DFT results

Br-substituted H/4H-SiC(000-1) (one H atop each outermost C, 12.2 H per nm² replaced), removal of one surface atom as SiBr(g), lateral cell area of 0.98 nm² / HSE06//r2SCAN+rVV10 (remark: not checked against measurements; a rebuilt layer, which a real surface needn't reach; an upper bound; on the hexagonally stacked one of this polytype's two terraces) / energy cost of removal at the easiest site found, with any ligands abstracted from the surface: 4.72 eV
β-Si3N4(0001) with 6.0 OH and 6.0 NH per nm², after replacing 6.0 OH per nm² by Br, removal of one surface atom as SiBr4(g), lateral cell area of 1.50 nm² / HSE06//r2SCAN+rVV10 (remark: not checked against measurements; an upper bound; the starting surface has a lower form) / energy cost of removal at the easiest site found, with any ligands abstracted from the surface: 7.08 eV
H-terminated Ge(111) (one H per top Ge atom) with 4.8 H per nm² replaced by F, removal of one surface atom as GeF2(g), lateral cell area of 1.25 nm² / RPBE//r2SCAN+rVV10 (remark: not checked against measurements; an upper bound) / energy cost of removal at the easiest site found, with any ligands abstracted from the surface: 1.79 eV
fluorinated monoclinic HfO2(001), with 7.6 bridging F per nm², after adsorbing 3.8 HF per nm², removal of one surface atom as HfF4(g), lateral cell area of 1.05 nm² / HSE06//r2SCAN+rVV10 (remark: not checked against measurements; an upper bound; the starting surface has a lower form) / energy cost of removal at the easiest site found, with any ligands abstracted from the surface: 4.41 eV
O adsorbed on clean GaAs(110), coverage 26.6 nm⁻², removal of one surface atom as AsO(g), lateral cell area of 1.35 nm² / rev-vdW-DF2//r2SCAN+rVV10 (remark: not checked against measurements; a rebuilt layer, which a real surface needn't reach; an upper bound) / energy cost of removal at the easiest site found, with any ligands abstracted from the surface: 4.50 eV
rearranged, initially bare monoclinic ZrO2(001) surface at an adsorbed HCl coverage of 5.6 nm⁻², removal of one surface atom as ZrCl4(g), lateral cell area of 1.07 nm² / r2SCAN+rVV10 (remark: not checked against measurements; a rebuilt layer, which a real surface needn't reach; an upper bound) / energy cost of removal at the easiest site found, with any ligands abstracted from the surface: 4.59 eV
initially clean Au(111) after adsorption of 13.7 F atoms per nm², removal of one surface atom as AuF(g), lateral cell area of 0.87 nm² / rev-vdW-DF2//r2SCAN+rVV10 (remark: not checked against measurements; a rebuilt layer, which a real surface needn't reach; an upper bound) / energy cost of removal at the easiest site found, with any ligands abstracted from the surface: 2.83 eV
initially bare Ag(111), after adsorbing 27.8 H per nm², removal of one surface atom as Ag(g), 0.86 nm² cell / r2SCAN+rVV10 (remark: not checked against measurements; a rebuilt layer, which a real surface needn't reach; an upper bound) / energy cost of removal at the easiest site found, with any ligands abstracted from the surface: 4.00 eV
hydroxylated α-Al2O3(1-102), with 4.1 terminal OH and 4.1 bridging OH per nm², after replacing 8.2 OH per nm² by F, removal of one surface atom as AlF3(g), lateral cell area of 1.22 nm² / RPBE//r2SCAN+rVV10 (remark: not checked against measurements; a rebuilt layer, which a real surface needn't reach; an upper bound; the starting surface has a lower form) / energy cost of removal at the easiest site found, with any ligands abstracted from the surface: 3.70 eV
Si(111)-(2×2) with adatoms and rest atoms and 3.9 HCl nm⁻² adsorbed on the initially clean surface, removal of one surface atom as SiCl4(g), lateral cell area of 1.53 nm² / HSE06//r2SCAN+rVV10 (remark: not checked against measurements; a rebuilt layer, which a real surface needn't reach; an upper bound) / energy cost of removal at the easiest site found, with any ligands abstracted from the surface: 6.31 eV
initially clean Rh(111) after adsorption of 16.1 S atoms per nm², removal of one surface atom as Rh(g), lateral cell area of 0.75 nm² / r2SCAN+rVV10 (remark: not checked against measurements; a rebuilt layer, which a real surface needn't reach; an upper bound; r2SCAN+rVV10's magnetism here may be an artefact) / energy cost of removal at the easiest site found, with any ligands abstracted from the surface: 6.35 eV
anatase TiO2(001) after O-to-Br exchange of 3.1 O atoms/nm² (2 Br per O removed), starting from the clean surface, removal of one surface atom as TiBr4(g), lateral cell area of 1.28 nm² / RPBE//r2SCAN+rVV10 (remark: not checked against measurements; a rebuilt layer, which a real surface needn't reach; an upper bound; the starting surface has a lower form) / energy cost of removal at the easiest site found, with any ligands abstracted from the surface: 0.44 eV
α-quartz SiO2(10-10) with 7.6 vicinal silanols per nm², after adsorbing 0.8 HF per nm², removal of one surface atom as H2O(g), lateral cell area of 1.31 nm² / HSE06//r2SCAN+rVV10 (remark: not checked against measurements; an upper bound) / energy cost of removal at the easiest site found, with any ligands abstracted from the surface: 0.47 eV
initially bare TiN(100), after adsorbing 11.2 I per nm², removal of one surface atom as TiI4(g), 0.71 nm² cell / RPBE//r2SCAN+rVV10 (remark: not checked against measurements; a rebuilt layer, which a real surface needn't reach; an upper bound) / energy cost of removal at the easiest site found, with any ligands abstracted from the surface: -1.96 eV
fluorinated (111) surface of bixbyite Y2O3 with 3.1 bridging F atoms per nm², following adsorption of 1.0 HF per nm², removal of one surface atom as YF3(g), lateral cell area of 1.94 nm² / RPBE//r2SCAN+rVV10 (remark: not checked against measurements; an upper bound) / energy cost of removal at the easiest site found, with any ligands abstracted from the surface: 5.64 eV
initially bare (110)-oriented rutile GeO2 after a surface uptake of 8.4 × 10¹⁴ HCl/cm², removal of one surface atom as GeCl4(g), lateral cell area of 1.07 nm² / rev-vdW-DF2//r2SCAN+rVV10 (remark: not checked against measurements; an upper bound; sensitive to the slab's thickness) / energy cost of removal at the easiest site found, with any ligands abstracted from the surface: 0.62 eV
F adsorbed on clean InP(110), coverage 16.3 nm⁻², removal of one surface atom as InF(g), lateral cell area of 1.47 nm² / RPBE//r2SCAN+rVV10 (remark: not checked against measurements; a rebuilt layer, which a real surface needn't reach; an upper bound) / energy cost of removal at the easiest site found, with any ligands abstracted from the surface: 2.65 eV
F-doped monolayer MoS2, F substituting for S at 8.6 nm⁻², removal of one surface atom as MoF6(g), lateral cell area of 1.40 nm² / HSE06//r2SCAN+rVV10 (remark: not checked against measurements; a rebuilt layer, which a real surface needn't reach; an upper bound) / energy cost of removal at the easiest site found, with any ligands abstracted from the surface: 9.98 eV
initially clean Al(100) after adsorption of 12.6 I atoms per nm², removal of one surface atom as AlI3(g), lateral cell area of 1.27 nm² / r2SCAN+rVV10 (remark: not checked against measurements; a lower structure may exist; a rebuilt layer, which a real surface needn't reach; an upper bound) / energy cost of removal at the easiest site found, with any ligands abstracted from the surface: 0.61 eV
initially clean Nb(110) after adsorption of 6.5 F atoms per nm², removal of one surface atom as Nb(g), lateral cell area of 0.92 nm² / rev-vdW-DF2//r2SCAN+rVV10 (remark: not checked against measurements; an upper bound) / energy cost of removal at the easiest site found, with any ligands abstracted from the surface: 8.54 eV
(0001) surface of GaN, three quarters of its topmost gallium atoms capped by OH and the remainder by H2O, after exchanging 5.7 OH per square nanometer for chlorine, removal of one surface atom as GaCl3(g), lateral cell area of 1.05 nm² / rev-vdW-DF2//r2SCAN+rVV10 (remark: not checked against measurements; a rebuilt layer, which a real surface needn't reach; an upper bound; the polar slab has an unscreened field; the starting surface has a lower form) / energy cost of removal at the easiest site found, with any ligands abstracted from the surface: 5.30 eV
Si0.5Ge0.5(100) p(2×2) buckled-dimer surface with 4.9 H atoms nm⁻² adsorbed on the initially clean surface, removal of one surface atom as SiH(g), lateral cell area of 1.23 nm² / rev-vdW-DF2//r2SCAN+rVV10 (remark: not checked against measurements; an upper bound; one random arrangement of the alloy) / energy cost of removal at the easiest site found, with any ligands abstracted from the surface: 5.70 eV
structurally rearranged OH-functionalized amorphous Ta2O5 that has adsorbed 6.3 HCl molecules per square nanometer, removal of one surface atom as H2O(g), lateral cell area of 1.27 nm² / r2SCAN+rVV10 (remark: not checked against measurements; a rebuilt layer, which a real surface needn't reach; an upper bound; one patch of a glass that a learned potential made; the starting surface has a lower form) / energy cost of removal at the easiest site found, with any ligands abstracted from the surface: 0.72 eV
initially clean Ru(10-10) after adsorption of 13.1 Cl atoms per nm², removal of one surface atom as RuCl4(g), lateral cell area of 0.92 nm² / RPBE//r2SCAN+rVV10 (remark: not checked against measurements; a rebuilt layer, which a real surface needn't reach; an upper bound; r2SCAN+rVV10's magnetism here may be an artefact) / energy cost of removal at the easiest site found, with any ligands abstracted from the surface: -0.55 eV